DFT results

Q: What does DD-r2SCANH give for C4H12I4N2 (P-1)?
A: The calculated band gap is 3.82 eV.

Task: estimate the MACE-MPA-0 (machine-learned potential) result for Ga3InN2As2 (Pm).
Answer: shear modulus (Hill average) 30.97 GPa, Young's modulus (Hill average) 80.49 GPa, Poisson's ratio (Hill average) 0.300, Vickers hardness (empirical estimate) 4.676 GPa, longitudinal speed of sound in a polycrystal 4.308 km/s and transverse speed of sound in a polycrystal 2.304 km/s